DFT results

Formula; System; Theory; Remark; Result
the reaction BH2OH* → BHOH* + H* on Mo(321); -; optB88-vdW//rev-vdW-DF2; the same calculation in rev-vdW-DF2 missed its lab check; "activation energy from the adsorbed reactant 0.30 eV; transition-state energy relative to the gas-phase reactant -1.66 eV"
reaction Ru(chd)(CO)2* → Ru(CO)2* + chd* on Ru(10-15); chd: 1,3-cyclohexadiene; optB88-vdW//rev-vdW-DF2; "the same calculation in rev-vdW-DF2 missed its lab check; the barrier may be far too high, as the path may not begin at the reactant's lowest pose"; activation energy from the adsorbed reactant 0.99 eV
N₂H₄(ads) → NH₂NH(ads) + H(ads) on the Rh(211) surface; -; RPBE//rev-vdW-DF2; -; "activation energy from the adsorbed reactant 0.85 eV; transition-state energy relative to the gas-phase reactant -0.08 eV"
C2 dissociation (C2* → 2 C*) over Ir(111); -; RPBE//rev-vdW-DF2; -; activation energy from the adsorbed reactant 0.97 eV